DFT results

Task: estimate the DFT-PBE result for ScInGaN3 (space group P21/m).
Answer: volume 11 Å³/atom

Task: estimate the PET-OMAD-S+D3(BJ) (machine-learned potential) result for Sn₂GeSe₆ (space group C2/m, #12).
Answer: volume 22 Å³/atom